Calculated properties

Compound; Method; Remark; Optical dielectric constant of the film along the surface normal
P42/nmc ZrO2(101) on monolayer ZrS2; r2SCAN+rVV10; this method missed its lab check; 5.11